r²SCAN gives a neutral Nb vacancy in NbAu2Zn3 [P4/mmm] (24-atom cell, from the pure elements) a defect formation energy of 1.91 eV.
rVV10 gives the neutral sulfur vacancy (VS) (next to 2 Hf and 1 Ti) in ordered Hf₀.₅Ti₀.₅S₂ [P2₁/m] (36-atom host supercell, chemical potentials taken from the elemental phases) a defect formation energy of 2.66 eV.
SCAN+rVV10 predicts that the neutral indium self-interstitial (Inᵢ) in Ag₉In₂Ga intermetallic [P4/mmm] (24-atom host supercell, chemical potentials taken from the elemental phases) (remark: doubtful: it includes the strain energy of another functional's geometry) has a defect formation energy of 2.71 eV.
PET-OMat-S (machine-learned potential) gives the neutral chromium vacancy (VCr) in chromium nickel antimonide (CrNi₆Sb) [P4/mmm] (32-atom host supercell, chemical potentials taken from the elemental phases) a defect formation energy of 1.32 eV.
r²SCAN+SOC predicts that the neutral tellurium vacancy (VTe) (site 4 of 4) in ordered Cd₀.₂Zn₀.₈Se₀.₂Te₀.₈ [Cm] (30-atom host supercell, chemical potentials taken from the elemental phases) (remark: doubtful: it includes the strain energy of another functional's geometry) has a defect formation energy of 3.32 eV.
PET-OMAD-S (machine-learned potential) predicts that a neutral gold-on-aluminum antisite defect (AuAl) in Pd₄Au₃Al intermetallic [I4/mmm] (32-atom host supercell, chemical potentials taken from the elemental phases) has a defect formation energy of 2.28 eV.
HSE predicts that a neutral Te vacancy (4-fold site) in K2Te5 [C2/m] (28-atom cell, K-rich) (remark: doubtful: it includes the strain energy of another functional's geometry) has a defect formation energy of 0.91 eV.
HSE gives a neutral S vacancy (site 1 of 2) in GaAlS3 [R32] (70-atom cell, from the pure elements) (remark: doubtful: it includes the strain energy of another functional's geometry) a defect formation energy of 2.47 eV.
r²SCAN+D3(BJ) gives the neutral sulfur vacancy (VS) in TiPtSTe₃ [P3m1] (24-atom host supercell, chemical potentials taken from the elemental phases) a defect formation energy of 2.70 eV.
GGA-PBEsol gives a neutral Al-on-Mn antisite in ScMn4Al8 [I4/mmm] (26-atom cell, from the pure elements) a defect formation energy of 0.45 eV.
LDA predicts that the neutral cobalt vacancy (VCo) in Fe₉Co₂Pt intermetallic [P4/mmm] (24-atom host supercell, chemical potentials taken from the elemental phases) (remark: doubtful: it includes the strain energy of another functional's geometry) has a defect formation energy of 2.28 eV.
HSE gives the neutral zirconium vacancy (VZr) (site 2 of 2) in MgZr₆Sn intermetallic [P6̄m2] (24-atom host supercell, chemical potentials taken from the elemental phases) (remark: doubtful: it includes the strain energy of another functional's geometry) a defect formation energy of 2.31 eV.
HSE gives the neutral phosphorus vacancy (VP) (site 1 of 3) in ordered GaP₀.₈₇₅As₀.₁₂₅ [R3] (32-atom host supercell, chemical potentials taken from the elemental phases) (remark: doubtful: it includes the strain energy of another functional's geometry) a defect formation energy of 2.81 eV.
PET-MAD-S 1.6 (machine-learned potential) predicts that the neutral molybdenum vacancy (VMo) (next to 8 Mo) in Mo₇Ni intermetallic [Im3̄m] (32-atom supercell, Mo-rich conditions) has a defect formation energy of 2.77 eV.
SevenNet-0 (machine-learned potential) predicts that a neutral lead-on-selenium antisite defect (PbSe) (next to 3 Ba, 2 Pb and 1 Sr) in barium strontium lead selenide (Ba₂SrPbSe₄) [P2/m] (32-atom host supercell, chemical potentials taken from the elemental phases) has a defect formation energy of 2.90 eV.
SevenNet-0+D3(BJ) (machine-learned potential) gives a neutral titanium-on-zirconium antisite defect (Ti_Zr) in zirconium titanium vanadium sulfide (Zr₂TiVS₈) [P3̄m1] (36-atom host supercell, chemical potentials taken from the elemental phases) a defect formation energy of 0.46 eV.
r²SCAN predicts that a neutral Ga interstitial in GaBNP [P3m1] (36-atom cell, from the pure elements) has a defect formation energy of 7.71 eV.
LDA predicts that the neutral selenium vacancy (VSe) in ordered WSe₀.₅Te₁.₅ [P6̄m2] (48-atom host supercell, chemical potentials taken from the elemental phases) (remark: doubtful: it includes the strain energy of another functional's geometry) has a defect formation energy of 4.06 eV.
GGA-PBEsol predicts that a neutral Bi vacancy (site 1 of 2) in MnBi2GeS6 [R3] (30-atom cell, from the pure elements) (remark: not the ground state) has a defect formation energy of 1.75 eV.
OFR2 predicts that the neutral tin vacancy (VSn) (next to 6 S) in HfSnS₂Te₂ [P3m1] (36-atom host supercell, chemical potentials taken from the elemental phases) (remark: doubtful: it includes the strain energy of another functional's geometry) has a defect formation energy of 5.98 eV.
PET-OMAD-S (machine-learned potential) predicts that the neutral lithium vacancy (VLi) in LiPd₂ intermetallic [Fd3̄m] (24-atom supercell, Li-rich conditions) has a defect formation energy of 2.48 eV.
r²SCAN predicts that a neutral indium-on-gallium antisite defect (InGa) (site 1 of 3) in indium gallium nitride (In₄Ga₃N₇) [R3m] (42-atom host supercell, chemical potentials taken from the elemental phases) has a defect formation energy of 0.76 eV.
GGA-PBEsol gives the neutral phosphorus vacancy (VP) (7-fold site) in uranium nickel phosphide (U₂Ni₁₂P₇) [P6̄] (42-atom host supercell, chemical potentials taken from the elemental phases) a defect formation energy of 3.28 eV.
GGA-PBEsol gives the neutral zirconium vacancy (VZr) (next to 3 C and 3 N) in ordered Hf₁.₅Zr₁.₅C₂N [P3̄m1] (36-atom host supercell, chemical potentials taken from the elemental phases) a defect formation energy of 6.95 eV.